When Co3Ir5 [C2/c] is calculated with r²SCAN, the largest atomic magnetic moment is 2.07 μ_B, the magnetic polarization J is 0.83 T, the modulus of the electron spin polarization P(E_F) is 12 % and the energy of the lowest non-ferromagnetic order relative to the ferromagnetic state is 28 meV per magnetic atom.
We ran derived from HSE06, and from the study of doping limits (r²SCAN, against HSE06's band edges) on In6WO12 [R-3] and found that its separation of the n-type and p-type Fermi-level pinning energies is 1.59 eV.
We ran r²SCAN on the (110) TaInSr2O6 surface [I4/m] and found that its CO adsorption energy at a metal or metalloid cation site is -0.50 eV.
We ran r²SCAN on NiLaSi [I4_1md] (NM calculation) and found that its heat of formation is -0.73 eV atom⁻¹.
We ran HSE on Er2Te4O11 [C2/c] (remark: 4f levels left out) and found that its computed lowest direct bandgap is 4.71 eV and its computed E_g (with SOC) is 4.59 eV.
When Tm4RuCd3 [P4/mmm] is calculated with r²SCAN (remark: 4f moments left out), the net magnetic moment μ is 0.00 μB per atom.
We ran r²SCAN on Mo8OsSc15O48 [Fmm2] and found that its calculated density is 4.76 g cm⁻³, its energy above the convex hull of competing phases is 57 meV per atom and its energy of cohesion is 6.42 eV atom⁻¹.
We ran r²SCAN on NpRuGa2 [Cmcm] and found that its calculated density is 10.89 g cm⁻³, its energy above the convex hull of competing phases is 54 meV per atom, its energy of cohesion is 4.58 eV atom⁻¹ and its electronic density of states at the Fermi level N(E_F) is 0.66 per eV per atom.
We ran r²SCAN+rVV10 on the (20-1) surface of HgSn3SbP [P21/m] and found that its work function φ is 3.99 eV.
We ran r²SCAN+rVV10 on IrZrSi [Pnma] and found that its elastic shear modulus is 123 GPa and its Young modulus is 311 GPa.
We ran HSE06, as a correction to r²SCAN on the (10-10) surface of La2Si3O9 [P63/m] and found that its E_vac − E_C (HSE06) is 1.37 eV and its ionisation energy calculated with HSE06 is 7.64 eV.
We ran r²SCAN on BiGa8As7 [F-43m] and found that its calculated density is 5.63 g cm⁻³, its energy above the convex hull of competing phases is 37 meV per atom and its energy of cohesion is 3.18 eV atom⁻¹.
When Hf3GeO8 [I-42m] (ion: Cu, by: interstitial, directions: 1) is calculated with a search for hops corrected in HSE06 (with a learned potential, which alone relaxed some or all structures), the lowest barrier to long-range interstitial Cu migration with the HSE06 hybrid functional is 1.26 eV.
We ran r²SCAN on beta-CaB4O7 and found that its average electron effective mass is 2.18 m₀.
We ran r²SCAN+U on Ni3MgO4 [Pm-3m] and found that its lowest optical phonon frequency ω_opt(Γ) is 186 cm-1.
We ran r²SCAN on the (10-11) surface of Pr2Ir3Al [P63/mmc] and found that its surface formation energy is 1.52 J/m².